Simulation summary

Task: estimate the AM05 result for MoP [P-6m2] (+2.25% shear strain between [1-100] and [11-20]).
Answer: density of states N(E) averaged over approximately EF ± 0.2 eV 0.378 states/eV per atom, average Fermi velocity 6.393 10⁵ m/s, strain energy 2.621 meV atom⁻¹ and shear stress τ 2.635 GPa

Task: estimate the PBEsol+D3(BJ) result for Na [Im-3m].
Answer: density of states N(E) averaged over approximately EF ± 0.2 eV 0.435 states/eV per atom, average Fermi velocity 10.84 10⁵ m/s, Hill shear modulus 3.43 GPa, Hill Young's modulus EH 9.21 GPa, elastic modulus C11 10.92 GPa and elastic modulus C12 9.11 GPa
As measured, Na (Im-3m) has a shear modulus of 2.53 GPa (bcc, 298 K), a Young's modulus of 6.8 GPa (bcc, 298 K), a C11 of 7.39 GPa (bcc, single crystal) and a C12 of 6.22 GPa (cubic, single crystal, 299 K).

Task: estimate the r2SCAN result for RuGa [Pnma, orthorhombic].
Answer: density of states N(E) averaged over approximately EF ± 0.2 eV 0.953 states/eV per atom

Q: What does PBEsol give for RuRhCo6 [Pmm2, orthorhombic] ([010]–[001] shear strain: +5.4%)?
A: The density of states N(E) averaged over approximately EF ± 0.2 eV is 1.150 states/eV per atom, the spin polarization ratio near the Fermi energy is -10.55 %, the largest atomic spin magnetic moment is 1.636 Bohr magnetons, the strain energy is 11.29 meV atom⁻¹ and the shear stress τ is 5.870 GPa.

Task: estimate the r2SCAN result for Pb2NbSnO6 [P4mm, tetragonal].
Answer: density of states N(E) averaged over approximately EF ± 0.2 eV 0.161 states/eV per atom

Task: estimate the PBEsol result for Ti2NbVN4 [C2/m] (+1.2% biaxial strain in the (001) plane).
Answer: density of states N(E) averaged over approximately EF ± 0.2 eV 0.470 states/eV per atom, strain energy 5.015 meV atom⁻¹ and mean in-plane stress (negative in compression) 7.187 GPa

Q: What does r2SCAN+SOC give for CSi7 [Pm]?
A: The density of states N(E) averaged over approximately EF ± 0.2 eV is 0.053 states/eV per atom.

Task: estimate the r2SCAN result for TiTa2NbC4 [Cmmm, orthorhombic] ([100]–[001] shear strain: +4.5%).
Answer: density of states N(E) averaged over approximately EF ± 0.2 eV 0.323 states/eV per atom, strain energy 18.52 meV atom⁻¹ and shear stress τ 12.19 GPa